First-principles data

compound & space group & case & theory & remark & isotropic part of the ⁸⁹Y hyperfine tensor [MHz] & ⁸⁹Y uniaxial hyperfine constant (A∥ − a_iso)/2 [MHz] \\
\hline
cubic Y2O3 & Ia-3 & N on O's site next to N on O's site, charge +3, spin 1/2, about C1 symmetry, nucleus: Y with 5 O at 2.13 to 2.29 Å and 1 N at 2.58 Å, 2.58 Å from the atom with the most spin & HSE06 & the isotropic part lacks core polarization & -9.30 & -1.55 \\